## monoclinic ordered Ga0.125Al0.875N (Cm), Mg interstitial (Mg_i), alloy with an ordered atomic arrangement
DFT-HSE06 results
nearest-neighbour distance d_NN of Mg (neighbour: N), charge +2: 2.01 Å
nearest-neighbour distance d_NN of Mg (neighbour: N), charge 0: 2.07 Å